Computed values

When Ga2O3 (C2/m) (isostructural with β-Ga2O3, b < c < a setting, β = 104°, [010] compressive loading, remaining stresses relaxed to zero) is calculated with r2SCAN meta-GGA (remark: past the first instability in r2SCAN), the shortest Ga-O distance (among the unstrained crystal's neighbours, at the highest stress) is 1.8 Å and the longest Ga-O distance (among the unstrained crystal's neighbours, at the highest stress) is 2.39 Å.